Simulation summary

Crystal	Case	Theory	Remark	Result
TiN(111), with a full layer of O in the places of the next N, and H on one O in three, carrying the product of O-H* + Ru(EtCp)2 → O-Ru(EtCp)* + EtCpH	reaction Ru(EtCp)* + H2 → RuH(EtCp)* + H* (with that H on an atom that held the fragment), supercell area of 0.93 nm²	rev-vdW-DF2//r2SCAN+rVV10	not checked against measurements; the precursor's own reaction is doubtful; the reference surface relaxed to a lower form	activation energy E$_a$ referenced to the adsorbed state 0.59 eV; transition-state energy relative to the separated reactants 0.48 eV; reaction energy from the separated reactants to the adsorbed products 0.32 eV
amorphous SiO$_2$ surface with an OH density of 4.1 nm⁻²	(cyclopentadienyl)tris(dimethylamido)hafnium adsorbed on a full inhibitor layer of (dimethylamino)dimethyl(octyl)silane (bound by SiMe2(nOct)(NMe2) + H* → SiC10H23* + C2H7N; 2.8 per nm²), supercell area of 1.45 nm²	transition-state theory on ωB97M-V//r2SCAN+rVV10	not checked against measurements; one patch of a glass that a learned potential made; the slab has a lower form; with estimated vibrations	activation energy of non-dissociative desorption at 250 °C (Arrhenius) 1.13 eV; log10 of the molecular desorption rate constant in s⁻¹ at 150 °C 5.7; log10 of the molecular desorption rate constant in s⁻¹ at 250 °C 8.3; log10 of the molecular desorption rate constant in s⁻¹ at 350 °C 10.0
pristine Ru(0001)	reaction [C11H26NSi]* + HfCp(NMe2)3 → NMe2* + [C11H26NSi]Hf(C5H5)(NMe2)2* (HfCp(NMe2)3 = (cyclopentadienyl)tris(dimethylamido)hafnium) at a full inhibitor layer of (dimethylamino)dimethyl(octyl)silane (bound by SiMe2(nOct)(NMe2) → SiC12H28N* + ½ H2; 1.9 per nm²), less one molecule per cell,, supercell area 1.57 nm², p$_{gas}$ = 10 Pa	transition-state theory on rev-vdW-DF2//r2SCAN+rVV10	not checked against measurements; from a constrained structure, not a true saddle; the reference layer relaxed to a lower form; with estimated vibrations	log10 of the first-order rate constant for reaction of the adsorbed species, in s⁻¹, at 250 °C -22.4
amorphous HfO$_2$ surface with an OH density of 6.7 nm⁻²	reaction O-H* + HfCl4 → O-HfCl3* + HCl at a full inhibitor layer of butyltrihydroxysilane (bound by Si(nBu)(OH)3 + OH* → SiC4H11O3* + H2O; 4.2 per nm²), supercell area 1.19 nm², p$_{gas}$ = 10 Pa	transition-state theory on optB88-vdW//r2SCAN+rVV10	not checked against measurements; an unconfirmed saddle; one patch of a glass that a learned potential made; other bonds change too; the reference layer relaxed to a lower form; with estimated vibrations	log10 of the first-order rate constant for reaction of the adsorbed species, in s⁻¹, at 250 °C 0.0
pristine Rh(111)	reaction Ru(EtCp)2 → C14H17Ru* + H* (by C-H scission; Ru(EtCp)2 = bis(ethylcyclopentadienyl)ruthenium) at a full inhibitor layer of butanethiol (bound by BuSH → C4H9S* + ½ H2; 7.0 per nm²), less one molecule per cell,, supercell area of 0.99 nm²	rev-vdW-DF2//r2SCAN+rVV10	not checked against measurements; its electronic state is in doubt; r2SCAN+rVV10's magnetism here may be an artefact; the reference layer relaxed to a lower form	reaction energy from the separated reactants to the adsorbed products 3.00 eV
hexagonal-phase La$_2$O$_3$(0001) hydroxylated to 10.0 OH groups/nm²	MoO2Cl2 adsorbed on a full inhibitor layer of butanethiol (bound by BuSH + OH* → C4H9S* + H2O; 5.8 per nm²), less one molecule per cell,, supercell area of 1.20 nm²	optB88-vdW//r2SCAN+rVV10	not checked against measurements; the slab has a lower form; the surface has many forms, and lower ones may exist	molecular ΔE$_{ads}$ (negative for binding) -0.71 eV
wurtzite CoO(0001) with 5.7 bridging OH per nm² (a model of cobalt's native oxide), carrying the product of O-H* + RuCpEt(CO)2 → O-RuEt(CO)2* + CpH	H2 adsorbed, supercell area 1.40 nm², p$_{gas}$ = 10 Pa	transition-state theory on optB88-vdW//r2SCAN+rVV10	not checked against measurements; this method nearly closes the oxide's gap	log10 of the equilibrium fractional coverage by the intact molecule at 250 °C, ignoring reactions -7.9
Cu(100) bearing 0.5 ML of fourfold-hollow Cl in a centred (2×2) arrangement	reaction RuO4 → RuO3(Cl)* + O* (insertion of its Ru=O into the surface's bond to Cl, with what it took from the surface in brackets, in which further bonds part too), supercell area 1.01 nm², p$_{gas}$ = 10 Pa	transition-state theory on rev-vdW-DF2//r2SCAN+rVV10	this method missed its lab check on sticking probabilities; a higher saddle may lie on the way; other bonds change too; the product can fall back, so it assumes a further step that takes 1 s; the saddle may be that of another motion	log10(r$_{net}$ / s⁻¹) per site at 150 °C, competing reactions neglected -13.7; log10(r$_{net}$ / s⁻¹) per site at 250 °C, competing reactions neglected -12.8; log10(r$_{net}$ / s⁻¹) per site at 350 °C, competing reactions neglected -12.7; log10(r$_{net}$ / s⁻¹) per site at 450 °C, competing reactions neglected -12.7
pristine Ir(111)	reaction MoO2Cl2 → MoO2Cl* + Cl* at a full inhibitor layer of butanethiol (bound by BuSH → C4H9S* + ½ H2; 5.7 per nm²), less one molecule per cell,, supercell area 1.59 nm², p$_{gas}$ = 10 Pa	transition-state theory on r2SCAN+rVV10	not checked against measurements; from a constrained structure, not a true saddle; the adsorbed precursor is ionized, so this holds only at about one per cell; the product can fall back, so it assumes a further step that takes 1 s; the top may be a constrained point on the way into the layer; with estimated vibrations	log10(r$_{net}$ / s⁻¹) per site at 250 °C, competing reactions neglected 2.6; log10(r$_{net}$ / s⁻¹) per site at 400 °C, competing reactions neglected 0.7; log10(r$_{net}$ / s⁻¹) per site at 550 °C, competing reactions neglected -1.8
bare W(110)	reaction SiH3(NiPr2) → SiH2(NiPr2)* + H* (SiH3(NiPr2) = (diisopropylamino)silane) at a full inhibitor layer of butanethiol (bound by BuSH → C4H9S* + ½ H2; 6.1 per nm²), less one molecule per cell,, 1.48 nm² cell	r2SCAN+rVV10	not checked against measurements; the reference layer relaxed to a lower form	reaction energy from the separated reactants to the adsorbed products -0.17 eV
model native oxide of Cu: Cu$_2$O(100), bridging OH coverage 5.6 per nm²	bis(ethylcyclopentadienyl)ruthenium adsorbed on a full inhibitor layer of 3-hexyne (bound by hexyne + H* → C6H11*; 2.8 per nm²), supercell area of 1.43 nm²	transition-state theory on optB88-vdW//r2SCAN+rVV10	not checked against measurements; with estimated vibrations	activation energy of non-dissociative desorption at 250 °C (Arrhenius) 0.82 eV; log10 of the molecular desorption rate constant in s⁻¹ at 150 °C 8.4; log10 of the molecular desorption rate constant in s⁻¹ at 250 °C 10.3; log10 of the molecular desorption rate constant in s⁻¹ at 350 °C 11.6
distorted cubic TaN(100), bare	HfCl4 adsorbed on a full inhibitor layer of butylphosphonic acid (bound by BuPO3H2 → PC4H10O3* + ½ H2; 5.2 per nm²), less one molecule per cell,, supercell area of 1.54 nm²	r2SCAN+rVV10	not checked against measurements; the adsorbed precursor has a lower state, perhaps behind a barrier; the ideal slab's distortion is peculiar to this cell; the reference layer relaxed to a lower form	molecular ΔE$_{ads}$ (negative for binding) -0.52 eV
Si$_{0.5}$Ge$_{0.5}$(100) with OH on each dimer's Si and H on its Ge, on alternate sides of the row	reaction O-[C3H9Si]* + Ru(EtCp)2 → O-Ru(EtCp)* + [C3H9Si]EtCp (Ru(EtCp)2 = bis(ethylcyclopentadienyl)ruthenium) at a full inhibitor layer of (dimethylamino)trimethylsilane (bound by SiMe3(NMe2) + H* → SiC3H9* + C2H7N; 3.3 per nm²), less one molecule per cell,, supercell area 1.22 nm², p$_{gas}$ = 10 Pa	transition-state theory on r2SCAN+rVV10	not checked against measurements; from a constrained structure, not a true saddle; one random arrangement of the alloy; the final products' energy is unknown; with estimated vibrations	log10(r$_{net}$ / s⁻¹) per site at 150 °C, competing reactions neglected -55.3; log10(r$_{net}$ / s⁻¹) per site at 250 °C, competing reactions neglected -45.1; log10(r$_{net}$ / s⁻¹) per site at 350 °C, competing reactions neglected -38.2
Mo(110), with half a layer of O in threefold hollows (2×1)	reaction [C4H9S]* + Ru(EtCp)2 → EtCp* + [C4H9S]Ru(EtCp) (Ru(EtCp)2 = bis(ethylcyclopentadienyl)ruthenium) at a full inhibitor layer of butanethiol (bound by BuSH → C4H9S* + ½ H2; 5.0 per nm²), less one molecule per cell,, 1.82 nm² cell, gas at 10 Pa	transition-state theory on optB88-vdW//r2SCAN+rVV10	not checked against measurements; a higher saddle may lie on the way; from a constrained structure, not a true saddle; the reference layer relaxed to a lower form; with estimated vibrations	log10(r$_{net}$ / s⁻¹) per site at 150 °C, competing reactions neglected -34.0; log10(r$_{net}$ / s⁻¹) per site at 250 °C, competing reactions neglected -26.8; log10(r$_{net}$ / s⁻¹) per site at 350 °C, competing reactions neglected -22.2
pristine Co(0001)	reaction HfCp2Me2 → Hf(C5H5)2Me* + Me* (HfCp2Me2 = bis(cyclopentadienyl)dimethylhafnium), supercell area 0.84 nm², p$_{gas}$ = 10 Pa	transition-state theory on r2SCAN+rVV10	this method missed its lab check on sticking probabilities; an approximate top, which may be no true saddle; crowded by its periodic images; the product can fall back, so it assumes a further step that takes 1 s; with estimated vibrations	log10(r$_{net}$ / s⁻¹) per site at 150 °C, competing reactions neglected 4.1; log10(r$_{net}$ / s⁻¹) per site at 250 °C, competing reactions neglected 2.8; log10(r$_{net}$ / s⁻¹) per site at 350 °C, competing reactions neglected -0.2; log10(r$_{net}$ / s⁻¹) per site at 450 °C, competing reactions neglected -2.4
a-MoO$_3$ (4.1 OH nm⁻²), modelling the native oxide of molybdenum, bearing the surface product of O-H* + MoOF$_4$ → O-MoOF$_3$* + HF	reaction MoOF3* + H2 → MoHF3(OH)*, supercell area 1.46 nm², p$_{gas}$ = 10 Pa	transition-state theory on optB88-vdW//r2SCAN+rVV10	not checked against measurements; from a constrained structure, not a true saddle; one patch of a glass that a learned potential made; the precursor's own reaction is doubtful; the product can fall back, so it assumes a further step that takes 1 s; with estimated vibrations	log10(r$_{net}$ / s⁻¹) per site at 150 °C, competing reactions neglected -23.6; log10(r$_{net}$ / s⁻¹) per site at 250 °C, competing reactions neglected -21.0; log10(r$_{net}$ / s⁻¹) per site at 350 °C, competing reactions neglected -19.3; log10(r$_{net}$ / s⁻¹) per site at 450 °C, competing reactions neglected -18.0
β-Si3N4(0001) with 6.0 OH and 6.0 NH per nm², carrying the product of O-H* + Mo(C6H6)2 → O-Mo(C6H6)(C6H6·H)*	reaction Mo(C6H6)(C6H6·H)* + H2 → MoH(C6H6)(C6H6·H)* + H* (with that H on an atom that held the fragment), supercell area of 1.50 nm²	r2SCAN+rVV10	the slab has a lower form	Bader charge on the reacting O atom in the transition state -1.58 e; Bader charge on the reacting Mo atom in the transition state 1.34 e
amorphous Al$_2$O$_3$ surface with an OH density of 7.2 nm⁻²	reaction GaCl3 → GaCl2* + Cl* at a full inhibitor layer of aniline (bound by aniline + OH* → C6H6N* + H2O; 4.5 per nm²), supercell area 1.11 nm², p$_{gas}$ = 10 Pa	transition-state theory on r2SCAN+rVV10	not checked against measurements; one patch of a glass that a learned potential made; the slab has a lower form; with estimated vibrations	log10 of the attempt frequency for reaction from the adsorbed state in s⁻¹ at 250 °C 13.9; log10 of the first-order rate constant for reaction of the adsorbed species, in s⁻¹, at 250 °C 2.6
amorphous TiO2 with 4.1 OH per nm², carrying the product of O-H* + Ru(PhEt)(Et-chd) → O-Ru(PhEt)(Et-chd·H)*	reaction Ru(PhEt)(Et-chd·H)* + H2 → RuH(PhEt)(Et-chd·H)* + H* (with that H on an atom that held the fragment), 1.46 nm² cell, gas at 10 Pa	transition-state theory on r2SCAN+rVV10	not checked against measurements; a lower path may exist; a product has no bond to the surface, and might desorb; one patch of a glass that a learned potential made; other bonds change too; the precursor's own reaction is doubtful; with estimated vibrations	base-10 logarithm of the reverse rate coefficient in s⁻¹ at 250 °C 1.1
clean (001) surface of C54-type TiSi$_2$	reaction C2H5O* + H2O → EtOH + OH* at a full inhibitor layer of ethanol (bound by EtOH → C2H5O* + H*; 5.1 per nm²), supercell area 1.57 nm², p$_{gas}$ = 10 Pa	transition-state theory on optB88-vdW//r2SCAN+rVV10	r2SCAN+rVV10 missed its lab check on layers' densities and losses; a barrierless path may exist; other bonds change too; the reference surface relaxed to a lower form; the saddle may be that of another motion; the slab has a lower form; the surface rearranged as it relaxed	base-10 logarithm of the reverse rate coefficient in s⁻¹ at 250 °C 12.0
hydroxylated monoclinic ZrO2(-111), with 4.5 bridging OH per nm², carrying the product of O-H* + Mo(NtBu)2(NMe2)2 → O-Mo(NtBu)2(NMe2)* + HNMe2	reaction Mo(NtBu)2(NMe2)* + H2 → MoH(NtBu)(NHtBu)(NMe2)*, 1.33 nm² cell	r2SCAN+rVV10	-	Bader charge on the reacting Mo atom in the transition state 2.28 e; Bader charge on the reacting N atom in the transition state -1.14 e